PBE+D3(BJ) predicts that SiC7 [No. 215] has an energy of formation of 0.41 eV per atom.